Calculated properties

r2SCAN+rVV10 gives CuTcBr6 (C2/m) an electron effective mass m* (in-plane) of 9.8 m₀, an n-type DOS effective mass of 9.7 m₀, an effective DOS Nc (T = 300 K) of 7.6e+20 cm⁻³, an energy offset of the next same-spin conduction band of 0.00 eV, an effective mass of holes of 2.7 m₀ and an in-plane hole mass of 1.9 m₀. r2SCAN+rVV10 gives TlSnBr2F (P21/m) an electron effective mass m* (in-plane) of 0.38 m₀, an n-type DOS effective mass of 0.73 m₀, an effective DOS Nc (T = 300 K) of 1.6e+19 cm⁻³, an energy offset of the second conduction band from the first of 0.00 eV, an effective mass of holes of 1.0 m₀ and an in-plane hole mass of 0.74 m₀. r2SCAN+rVV10 gives Na4GeSe4·14H2O (C2) an electron effective mass m* (in-plane) of 0.60 m₀, an n-type DOS effective mass of 0.63 m₀, an effective DOS Nc (T = 300 K) of 1.2e+19 cm⁻³, an energy offset of the second conduction band from the first of 1.12 eV, an effective mass of holes of 27 m₀ and an in-plane hole mass of 36 m₀. r2SCAN+rVV10 predicts that NaUCl4 (C2/m) has an electron effective mass m* (in-plane) of 2.2 m₀, an n-type DOS effective mass of 1.5 m₀, an effective DOS Nc (T = 300 K) of 4.7e+19 cm⁻³, an energy offset of the next same-spin conduction band of 0.50 eV, an energy of the opposite-spin conduction band minimum above the CBM of 0.67 eV and an effective mass of holes of 9.9 m₀. r2SCAN+rVV10 predicts that C4H12N2O13Si6 (C2/c) has an electron effective mass m* (in-plane) of 0.63 m₀, an n-type DOS effective mass of 0.67 m₀, an effective DOS Nc (T = 300 K) of 1.4e+19 cm⁻³, an energy offset of the second conduction band from the first of 0.00 eV, an effective mass of holes of 13 m₀ and an in-plane hole mass of 9.2 m₀. r2SCAN+rVV10 predicts that BaZnSn2F8 (P-1) has an electron effective mass m* (in-plane) of 1.0 m₀, an n-type DOS effective mass of 1.4 m₀, an effective DOS Nc (T = 300 K) of 4.4e+19 cm⁻³, an energy offset of the second conduction band from the first of 0.32 eV, an effective mass of holes of 2.1 m₀ and an in-plane hole mass of 1.4 m₀. r2SCAN+rVV10 gives MgPuCl6 (C2/m) an electron effective mass m* (in-plane) of 12 m₀, an n-type DOS effective mass of 11 m₀, an effective DOS Nc (T = 300 K) of 8.9e+20 cm⁻³, an energy offset of the next same-spin conduction band of 0.19 eV, an energy of the opposite-spin conduction band minimum above the CBM of 1.05 eV and an effective mass of holes of 2.3 m₀. r2SCAN+U+rVV10 predicts that Li2Mn(SO4)2·2H2O (P21/c) has an electron effective mass m* (in-plane) of 0.62 m₀, an n-type DOS effective mass of 0.61 m₀, an effective DOS Nc (T = 300 K) of 1.2e+19 cm⁻³, an energy offset of the next same-spin conduction band of 0.23 eV, an effective mass of holes of 42 m₀ and an in-plane hole mass of 36 m₀. r2SCAN+rVV10 gives LiScI4 (C2/m) an electron effective mass m* (in-plane) of 0.91 m₀, an n-type DOS effective mass of 4.9 m₀, an effective DOS Nc (T = 300 K) of 2.7e+20 cm⁻³, an energy offset of the second conduction band from the first of 0.75 eV, an effective mass of holes of 1.3 m₀ and an in-plane hole mass of 1.0 m₀. r2SCAN+rVV10 gives HgPdS2 (C2/c) an electron effective mass m* (in-plane) of 0.37 m₀, an n-type DOS effective mass of 0.63 m₀, an effective DOS Nc (T = 300 K) of 1.3e+19 cm⁻³, an energy offset of the second conduction band from the first of 0.58 eV, an effective mass of holes of 1.6 m₀ and an in-plane hole mass of 1.8 m₀. r2SCAN+rVV10 gives RbSbH2Br8 (P-1) an electron effective mass m* (in-plane) of 4.4 m₀, an n-type DOS effective mass of 4.5 m₀, an effective DOS Nc (T = 300 K) of 2.4e+20 cm⁻³, an energy offset of the second conduction band from the first of 3.30 eV, an effective mass of holes of 2.7 m₀ and an in-plane hole mass of 3.5 m₀. r2SCAN+rVV10 predicts that UTeBr (Pmmn) has an electron effective mass m* (in-plane) of 1.2 m₀, an n-type DOS effective mass of 2.7 m₀, an effective DOS Nc (T = 300 K) of 1.1e+20 cm⁻³, an energy offset of the next same-spin conduction band of 0.00 eV, an effective mass of holes of 5.1 m₀ and an in-plane hole mass of 3.4 m₀. r2SCAN+rVV10 gives CaB2N2H10 (C2) an electron effective mass m* (in-plane) of 0.60 m₀, an n-type DOS effective mass of 0.72 m₀, an effective DOS Nc (T = 300 K) of 1.5e+19 cm⁻³, an energy offset of the second conduction band from the first of 1.10 eV, an effective mass of holes of 2.1 m₀ and an in-plane hole mass of 1.8 m₀. r2SCAN+rVV10 predicts that Na2PoO2(OH)4 (C2/c) has an electron effective mass m* (in-plane) of 0.68 m₀, an n-type DOS effective mass of 0.65 m₀, an effective DOS Nc (T = 300 K) of 1.3e+19 cm⁻³, an energy offset of the second conduction band from the first of 0.87 eV, an effective mass of holes of 13 m₀ and an in-plane hole mass of 27 m₀. r2SCAN+rVV10 predicts that SrSnOSe (Pnma) has an electron effective mass m* (in-plane) of 0.50 m₀, an n-type DOS effective mass of 0.96 m₀, an effective DOS Nc (T = 300 K) of 2.4e+19 cm⁻³, an energy offset of the second conduction band from the first of 0.00 eV, an effective mass of holes of 0.86 m₀ and an in-plane hole mass of 1.6 m₀. r2SCAN+rVV10 predicts that CuP10 (P-1) has an electron effective mass m* (in-plane) of 0.60 m₀, an n-type DOS effective mass of 1.5 m₀, an effective DOS Nc (T = 300 K) of 4.8e+19 cm⁻³, an energy offset of the second conduction band from the first of 0.06 eV, an effective mass of holes of 1.3 m₀ and an in-plane hole mass of 1.2 m₀.